r²SCAN+rVV10 predicts that ScTe2 in P-3m1 has a formation energy per atom of -1.0 eV/atom.
HSE gives Y3InO5S in R3m a calculated VBM–CBM gap of 2.6 eV.
LDA predicts that MgHf7C4N4 in R3m has a bulk modulus B of 259 GPa.
r²SCAN+rVV10 predicts that the (100) surface of PdGe2 in Pa-3 has a surface energy σ of 0.8 J m⁻².
r²SCAN+U gives CsTlW2O8 in P-3 an atomic volume of 20 A^3/atom.
r²SCAN gives MnCo2As in Fm-3m (elements: metals) a ΔE for the lowest-energy site swap of two unlike atoms of 1.01 eV.
r²SCAN predicts that Rh2AlSi2 in P-3m1 has a formation energy per atom of -0.7 eV/atom.
r²SCAN gives the (010) surface of KZn8GaAl10S24 in P1 (remark: may be polar) a surface energy σ of 0.7 J m⁻².
r²SCAN predicts that Sr2TiGeO6 in Fm-3m has an atomic volume of 11 A^3/atom.
r²SCAN predicts that the (0001) surface of MgPdUO6 in P312 has an IP of 8.0 eV.
r²SCAN gives NaMo3B8 in C2/m a formation energy per atom of -0.3 eV/atom.
HSE gives Ca2GaAlO5 in Ima2 a formation energy per atom of -2.8 eV/atom.
r²SCAN predicts that TiCuGe in P4/nmm has a ρ of 7.05 g/cm3, a formation energy with respect to competing phases of 12 meV atom⁻¹, a cohesive energy of the solid of 4.62 eV/atom and a total DOS at the Fermi energy of 0.43 per eV per atom.
r²SCAN gives SrLaSc3RuSn2 in P4/mmm an atomic volume of 27 A^3/atom.
r²SCAN+rVV10 predicts that the (001) face of Cs7Ca2H11 in I4/mmm has an IP of 3.4 eV.
r²SCAN gives TaS2Cl2 in C2/m a magnetization M of 0.0 μ_B/atom.
r²SCAN+rVV10 gives K4SnS4 in P-43n an atomic volume of 30 A^3/atom.
HSE predicts that Li2ZnF4 in R-3 has a calculated VBM–CBM gap of 7.7 eV.
r²SCAN+U gives K2VO(P2O7) in P4bm a bulk modulus B of 56 GPa.
r²SCAN predicts that Nb2O3(CO3)2 in C2/m has a formation energy per atom of -2.2 eV/atom.
r²SCAN+rVV10 gives CsCuWTe4 in I-4 a formation energy per atom of -0.4 eV/atom.
r²SCAN predicts that Ag2In8As7Te3 in Cm has an atomic volume of 30 A^3/atom.
HSE gives Sr2AgAlAs2Se in P2/m an atomic volume of 25 A^3/atom.
r²SCAN predicts that FeCo2B3 in Pnma has a G-modulus of 147 GPa and a modulus of elasticity in tension of 378 GPa.